Computed values

## orthorhombic Cu₂HgSiS₄ (space group #31), substitutional cobalt on the mercury site, 1-in-4 replacement
PBEsol results
substitution energy: 0.3 eV

## rhombohedral Mg₂Zn₅S₇ (space group #160), substitutional silver on the magnesium site (site 2 of 2), 1-in-6 replacement
PBEsol results
substitution energy: 3.6 eV